First-principles data

a-Al2O3-coated a-InGaZnO4, added F atom (bonded to 2 Al at 1.89 to 1.90 Å and 1 In at 2.40 Å; 0.7 Å into the amorphous Al2O3 from the interface) at an O vacancy with added 2 F (charge 0; 0.5 Å into the amorphous Al2O3 from the interface) in a stack by r2SCAN ΔSCF on HSE06 geometries (remark: atoms' shifts narrowly missed their lab check; one small model of the interface; includes a wider rearrangement of the stack; atoms move off their sites) → energy of the F 1s core level below the valence band maximum (VBM) of amorphous InGaZnO4, calibrated to a single measured line 684.32 eV
Al2O3(0001) (α phase, clean surface), F atom (bonded to C; one of 2 alike) of intact adsorbed CHF3, coverage = 0.73/nm2 by HSE06 ΔSCF on r2SCAN+rVV10 geometries (remark: its lab check passed, but had no case like this) → F 1s XPS peak position on a binding-energy scale zeroed at the adsorbate-free surface's vacuum level and calibrated with one measured line 694.41 eV
am-SiO2 with a surface concentration of 4.1 Si-CH3 moieties per nm², F atom (bonded to Hf; F-Hf 1.90 Å; one of 2 alike) of intact adsorbed HfF4, coverage = 0.69/nm2 by PBEsol ΔSCF on r2SCAN+rVV10 geometries (remark: its lab check passed, but had no case like this; one small patch, and a learned potential made the glass) → F 1s XPS peak position on a binding-energy scale zeroed at the adsorbate-free surface's vacuum level and calibrated with one measured line 689.81 eV
(111) surface of iridium with 25% of its fcc hollows occupied by oxygen in a 2×2 superstructure, F atom (bonded to B; one of 2 alike) of intact adsorbed BF3, coverage = 0.98/nm2 by RPBE ΔSCF on r2SCAN+rVV10 geometries (remark: its lab check passed, but had no case like this; a bond of the surface opens) → F 1s core-level binding energy relative to E_F (calibrated against one experimental peak) 684.69 eV
(2×1)-reconstructed Si(100) surface with each dimer atom capped by one Cl, F atom (bonded to Si of the surface; 2.0 Å below the adsorbate-free surface's top heavy atom) of reacted XeF2 (split into Xe (with no bond to the surface) and 2 × F (on Si)), coverage = 0.85/nm2 by HSE06 ΔSCF on r2SCAN+rVV10 geometries (remark: its lab check passed, but had no case like this; other products may be lower) → F 1s XPS peak position on a binding-energy scale zeroed at the adsorbate-free surface's vacuum level and calibrated with one measured line 691.02 eV
fluorinated rutile SnO2(110), with 4.7 terminal F and 4.7 bridging F per nm², surface F atom (bonded to 2 Sn; 0.8 Å below the surface's top heavy atom; one of 6 alike) by PBEsol ΔSCF on r2SCAN+rVV10 geometries (remark: its lab check passed, but had no case like this) → F 1s photoelectron peak position on a vacuum-referenced binding-energy scale calibrated with one experimental line 693.17 eV
clean Ru(0001) surface, F atom (in F5W; bonded to W) of the adsorbed product of the step WF6 → WF5* + F*, coverage = 0.99/nm2 by r2SCAN ΔSCF on r2SCAN+rVV10 geometries (remark: its lab check passed, but had no case like this; the product may have lower forms) → F 1s core-level binding energy relative to E_F (calibrated against one experimental peak) 684.31 eV
clean Cu(111) surface, F atom (bonded to C; one of 3 alike) of intact adsorbed CF3COOH, coverage = 1.14/nm2 by r2SCAN ΔSCF on r2SCAN+rVV10 geometries (remark: its lab check passed, but had no case like this; the hole is probably overscreened in this small cell; a charge-transfer final state, so the main line may lie higher) → F 1s core-level binding energy relative to E_F (calibrated against one experimental peak) 688.41 eV
bare monoclinic HfO2(-111), F atom (bonded to 2 Hf of the surface) of reacted NF3 (split into NO (with O from the slab, with no bond to the surface) and 3 × F (on Hf)), coverage 0.76 per nm² by HSE06 ΔSCF on r2SCAN+rVV10 geometries (remark: its lab check passed, but had no case like this; other products may be lower) → F 1s XPS peak position on a binding-energy scale zeroed at the adsorbate-free surface's vacuum level and calibrated with one measured line 690.37 eV
clean (110) surface of NiAl, F atom (bonded to W; F-W 1.88 Å) of intact adsorbed WF6, coverage = 1.08/nm2 by r2SCAN ΔSCF on r2SCAN+rVV10 geometries (remark: its lab check passed, but had no case like this; partly dissociated, with a bond stretched by over 18%; may be in another magnetic state; at best metastable, as a reacted form is lower) → F 1s core-level binding energy relative to E_F (calibrated against one experimental peak) 683.57 eV
clean Mo(110) surface, F atom (in F3W; bonded to W, and to Mo of the surface; one of 2 alike) of the adsorbed product of the step WF4* → WF3* + F* (earlier: WF6 dissociates at its bond to F, then the fragment gives F to the face), coverage = 0.89/nm2 by r2SCAN ΔSCF on r2SCAN+rVV10 geometries (remark: its lab check passed, but had no case like this; the product may have lower forms) → F 1s core-level binding energy relative to E_F (calibrated against one experimental peak) 684.48 eV
AlN(0001) with 75% F coverage relative to the top-layer Al sites, surface F atom (bonded to Al, and to Si of the adsorbate; level with the adsorbate-free surface's top heavy atom) beside reacted SiCl4 (split into Cl3Si (on F) and Cl (on Al)), coverage = 1.00/nm2 by r2SCAN ΔSCF on r2SCAN+rVV10 geometries (remark: its lab check passed, but had no case like this; the slab has an unscreened polarization field; the slab's own field lowers the top's lines by roughly 0.55 eV against the substrate's; other products may be lower) → F 1s XPS peak position on a binding-energy scale zeroed at the adsorbate-free surface's vacuum level and calibrated with one measured line 694.94 eV
bare C54-TiSi2(001), F atom (bonded to Ti of the surface; one of 2 alike) of reacted F2 (split into 2 × F (on Ti)), coverage 0.64 per nm² by RPBE ΔSCF on r2SCAN+rVV10 geometries (remark: its lab check passed, but had no case like this; the thin slab distorts; the surface is metastable, as it has a lower form; other products may be lower) → F 1s core-level binding energy relative to E_F (calibrated against one experimental peak) 683.74 eV
gaseous sulfur tetrafluoride (SF4), F atom (bonded to S; F-S 1.56 Å; one of 2 alike), in the isolated-molecule limit by PBEsol ΔSCF on r2SCAN+rVV10 geometries → F 1s photoelectron peak position on a vacuum-referenced binding-energy scale calibrated with one experimental line 694.96 eV, F 1s core-level shift (CLS) from the line of F bound to H in gas-phase HF 0.65 eV
β-Si3N4 (0001) facet functionalized with NH2 at 6.0/nm² and NH at 6.0/nm², F atom (bonded to Si; F-Si 1.59 Å; one of 2 alike) of intact adsorbed SiF4, coverage = 0.67/nm2 by HSE06 ΔSCF on r2SCAN+rVV10 geometries (remark: its lab check passed, but had no case like this) → F 1s XPS peak position on a binding-energy scale zeroed at the adsorbate-free surface's vacuum level and calibrated with one measured line 690.40 eV
bare a-InGaZnO4, F atom (bonded to Ga of the surface; F-surface Ga 1.74 Å) of reacted XeF2 (split into Xe (on Zn) and 2 × F (on Ga)), coverage = 0.86/nm2 by PBEsol ΔSCF on r2SCAN+rVV10 geometries (remark: its lab check passed, but had no case like this; one small patch, and a learned potential made the glass; other products may be lower) → F 1s XPS peak position on a binding-energy scale zeroed at the adsorbate-free surface's vacuum level and calibrated with one measured line 690.18 eV
bare NiSi(010), in the setting Pnma, whose b is the shortest axis, F atom (bonded to Si of the surface) of reacted BF3 (split into BF2 (on Si) and F (on Si)), coverage 0.89 per nm² by RPBE ΔSCF on r2SCAN+rVV10 geometries (remark: its lab check passed, but had no case like this; the thin slab distorts; the surface is metastable, as it has a lower form; other products may be lower) → F 1s core-level binding energy relative to E_F (calibrated against one experimental peak) 684.98 eV
bare RuAl(110), F atom (bonded to B, and to Ru of the surface; one of 2 alike) of intact adsorbed BF3, coverage 1.00 per nm² by PBEsol ΔSCF on r2SCAN+rVV10 geometries (remark: its lab check passed, but had no case like this) → F 1s core-level binding energy relative to E_F (calibrated against one experimental peak) 685.78 eV
CoSi2(111) without adsorbates, its outer trilayer consisting of one Co plane between two Si planes, F atom (bonded to C; one of 2 alike) of intact adsorbed CF2, coverage = 0.91/nm2 by RPBE ΔSCF on r2SCAN+rVV10 geometries (remark: its lab check passed, but had no case like this; at best metastable, as a reacted form is lower) → F 1s core-level binding energy relative to E_F (calibrated against one experimental peak) 685.63 eV
clean Rh(111) surface, F atom (bonded to Mo, and to Rh of the surface; one of 4 alike) of intact adsorbed MoF6, coverage = 1.01/nm2 by RPBE ΔSCF on r2SCAN+rVV10 geometries (remark: its lab check passed, but had no case like this) → F 1s core-level binding energy relative to E_F (calibrated against one experimental peak) 683.08 eV
gaseous phosphorus pentafluoride (PF5), F atom (bonded to P; F-P 1.54 Å; one of 3 alike), in the isolated-molecule limit by RPBE ΔSCF on r2SCAN+rVV10 geometries → F 1s photoelectron peak position on a vacuum-referenced binding-energy scale calibrated with one experimental line 694.99 eV, F 1s core-level shift (CLS) from the line of F bound to H in gas-phase HF 0.68 eV
gaseous hexafluoroethane (C2F6), F atom (bonded to C; one of 6 alike), in the isolated-molecule limit by r2SCAN ΔSCF on r2SCAN+rVV10 geometries → F 1s photoelectron peak position on a vacuum-referenced binding-energy scale calibrated with one experimental line 695.13 eV, F 1s core-level shift (CLS) from the line of F bound to H in gas-phase HF 0.82 eV, initial-state contribution to the fluorine 1s chemical shift from fluorine bonded to hydrogen in HF vapour 2.05 eV, screening term in ΔE_B(F 1s) relative to H-bound F in HF(g) -1.23 eV
O/TiN(111) (1 ML in bulk-continuation N sites, 1/3 of the O present as OH), F atom (in F2N; bonded to N, and to Ti of the surface) of reacted NF3 (split into F2N (on Ti) and F (on Ti)), coverage = 1.08/nm2 by r2SCAN ΔSCF on r2SCAN+rVV10 geometries (remark: its lab check passed, but had no case like this; an idealized termination; other products may be lower) → F 1s core-level binding energy relative to E_F (calibrated against one experimental peak) 685.70 eV
gaseous 2,2,2-trifluoroethanol (CF3CH2OH), F atom (bonded to C; one of 3 alike), in the isolated-molecule limit by HSE06 ΔSCF on r2SCAN+rVV10 geometries → F 1s photoelectron peak position on a vacuum-referenced binding-energy scale calibrated with one experimental line 694.20 eV, F 1s core-level shift (CLS) from the line of F bound to H in gas-phase HF -0.11 eV
clean (-111) face of ZrO2 in the monoclinic phase, F atom (bonded to Zr of the surface) of reacted hexafluorobutadiene (split into C4F4 (on O and Zr) and 2 × F (on Zr)), coverage = 0.75/nm2 by PBEsol ΔSCF on r2SCAN+rVV10 geometries (remark: its lab check passed, but had no case like this; other products may be lower) → F 1s XPS peak position on a binding-energy scale zeroed at the adsorbate-free surface's vacuum level and calibrated with one measured line 688.85 eV